First-principles data

Within r2SCAN+D3(BJ), NbLaSr$_2$O$_6$ (C2/m) (remark: doubtful) is found to have a conduction-band effective mass of 0.93 m0.
Zn$_2$Mg$_3$O$_5$ (C2/m) was studied in r2SCAN+D4, where its conduction-band effective mass equals 0.31 m0.
Within GAM, NbLaCa$_2$O$_6$ (R3) (remark: doubtful) is found to have a conduction-band effective mass of 8.52 m0.
Within DFT (PBEsol), Rb2SnCd2Te4 (C2/m) is found to have a conduction-band effective mass of 0.26 m0.
Within r2SCAN+D3(BJ), AlGaTe3 (P21/m) is found to have a conduction-band effective mass of 0.28 m0.
Within HSE06 hybrid DFT, BeCs$_4$Sb$_2$ (R$\bar{3}$m) is found to have a conduction-band effective mass of 0.30 m0.
Zn$_5$SSe$_4$ (I$\bar{4}$m2) was studied in SOGGA, where its conduction-band effective mass equals 0.11 m0.
CaLa2TiO6 (R3) was studied in DFT (PBEsol) (remark: doubtful), where its conduction-band effective mass equals 2.70 m0.
Within HSE06+D3(BJ), Al$_3$Ga$_5$TeSe$_7$ (P3m1) is found to have a conduction-band effective mass of 0.47 m0.
Within rVV10, SnBr2I2 (C2/c) is found to have a conduction-band effective mass of 0.53 m0.
Within vdW-DF-cx, ScCuCl$_4$ (I$\bar{4}$) is found to have a conduction-band effective mass of 2.54 m0.
Within SCAN, KIBr$_2$ (P6$_3$/mmc) is found to have a conduction-band effective mass of 0.72 m0.